Calculations on the (110) face of cubic Mg₂NiAg in Fm3̄m, no. 225 (4.5 Å thick layer) with DFT (r2SCAN) yield a surface formation energy of 1.0 J/m2.
Calculations on the (001) face of orthorhombic MgPd₂As in Pnma, no. 62 (14.0 Å thick layer) with DFT (r2SCAN) yield a surface formation energy of 1.0 J/m2.
With hybrid DFT (HSE06), we obtain for the (001) face of orthorhombic BaCaSn in Pnma, no. 62 (19.1 Å thick layer) a surface formation energy of 0.6 J/m2.
With DFT (PBEsol), we obtain for the (110) face of tetragonal HfTiMnRh in P4mm, no. 99 (4.4 Å thick layer) a surface formation energy of 2.3 J/m2.
Calculations on the (100) face of orthorhombic ordered MnP₀.₅As₀.₅ in Pmn2₁, no. 31 (9.7 Å thick layer) with DFT (PBEsol) yield a surface formation energy of 1.9 J/m2.
Calculations on the (110) surface of Pt8Sn in I4/mmm (11.8 Å film) with SevenNet-l3i5 (machine-learned potential) yield a surface formation energy of 1.7 J/m2.
Calculations on the (0001) face of trigonal YbAl₂Ge₂ in P3̄m1, no. 164 (6.7 Å thick layer) with hybrid DFT (HSE06) (remark: doubtful: it includes the strain energy of another functional's geometry) yield a surface formation energy of 0.9 J/m2.
Calculations on the (11-20) surface of V3CrAl2C2 in P3m1 (7.2 Å film) with hybrid DFT (HSE06) (remark: doubtful: it includes the strain energy of another functional's geometry) yield a surface formation energy of 3.0 J/m2.